DFT results

Zr3TiVN5 (zirconium titanium vanadium nitride) (Imm2) | HSE (remark: not the ground state) | net magnetic moment μ 0.21 Bohr magnetons per atom
CmPd3 (Pm-3m), (111)-oriented surface, film 9.4 angstroms in thickness | HSE (remark: not the ground state) | net magnetic moment μ 1.78 Bohr magnetons per atom
CeTeF (P4/nmm) | MS-B86bl | net magnetic moment μ 0.33 Bohr magnetons per atom
FeCo2Al8 (Immm) | r²SCAN (remark: not the ground state) | net magnetic moment μ 0.11 Bohr magnetons per atom
Rh4Co5 intermetallic (I4/mmm), (100)-oriented surface, film 7.7 angstroms in thickness | HSE (remark: doubtful: the run may have ended in a false, metastable or unconverged electronic or spin state) | net magnetic moment μ 1.61 Bohr magnetons per atom
CrGaS3 (chromium gallium sulfide) (Cmc21) | rev-vdW-DF2 | net magnetic moment μ 0.60 Bohr magnetons per atom
VMn2Co intermetallic (Fm-3m), (110)-oriented surface, film 8.0 angstroms in thickness | MS-PBEl (remark: doubtful) | net magnetic moment μ 1.37 Bohr magnetons per atom
SrCrF6 (R-3m) | vdW-DF2 | net magnetic moment μ 0.25 Bohr magnetons per atom
NdN (Fm-3m), (110) surface, 3.5 Å film | HSE | net magnetic moment μ 1.50 Bohr magnetons per atom
Mn3Ir3Co3Pb2Si (Imm2) | GGA-PBEsol | net magnetic moment μ 1.25 Bohr magnetons per atom
CoPt2 intermetallic (I41/amd) | r2SCAN+rVV10 | net magnetic moment μ 0.94 Bohr magnetons per atom
CeHg intermetallic (Pm-3m) | SOGGA | net magnetic moment μ 0.62 Bohr magnetons per atom
MnNi6Ga intermetallic (P4/mmm) | r²SCAN | net magnetic moment μ 0.81 Bohr magnetons per atom
Fe13Ge3 (iron germanide) (Pm-3m) | GGA-PBEsol | net magnetic moment μ 1.56 Bohr magnetons per atom
MnFeAs (P-62m) | LDA | net magnetic moment μ 1.44 Bohr magnetons per atom
HfFeGe (hafnium iron germanide) (P4/nmm), (100)-oriented surface, film 9.6 angstroms in thickness | GGA-PBEsol | net magnetic moment μ 0.19 Bohr magnetons per atom
RuNbO4 (ruthenium niobium oxide) (I41md) | SOGGA | net magnetic moment μ 0.11 Bohr magnetons per atom
vanadium(III) fluoride (Pnma), (001)-oriented surface, film 7.8 angstroms in thickness | GGA-PBEsol | net magnetic moment μ 0.50 Bohr magnetons per atom
B1 uranium arsenide, (001)-oriented surface, film 17.1 angstroms in thickness | rVV10 | net magnetic moment μ 1.20 Bohr magnetons per atom
V2Ti2O7 (P-1) | SCAN+rVV10 | net magnetic moment μ 0.36 Bohr magnetons per atom
Fe2NiP (iron nickel phosphide) (I-4), (110)-oriented surface, film 12.5 angstroms in thickness | r²SCAN | net magnetic moment μ 1.28 Bohr magnetons per atom
MnCoFe2Pd6Ni6 (I4mm) | LAK | net magnetic moment μ 1.19 Bohr magnetons per atom
CaLaCo4P4 (calcium lanthanum cobalt phosphide) (P4/mmm), (101)-oriented surface, film 10.6 angstroms in thickness | vdW-DF-C09 | net magnetic moment μ 0.04 Bohr magnetons per atom
L21 UNi2In, (110)-oriented surface, film 4.5 angstroms in thickness | PBEsol+SOC | net magnetic moment μ 0.46 Bohr magnetons per atom